compound  symmetry  method  remark  energy of mixing ΔE_mix (reference states: Ga2AsSb and In2AsSb, both in space group P3m1) [meV per atom]
In3GaAs2Sb2  P3m1  PET-MAD-S 1.6 (machine-learned potential)  doubtful: the cell and its end members may not have kept one structure  -4.894